We ran LDA on r²SCAN+rVV10 geometries on a free-standing (101) film of 6 cation layers cut from anatase (I41/amd) TiO2 (2×1 cell, bare, doped with 1 Zr for Ti per 39 Å² cell, dopants in the outermost cation layer) (remark: the same calculation in r2SCAN+rVV10 missed its lab check) and found that its segregation energy from the film's middle (negative if favorable) is -0.133 eV per Zr.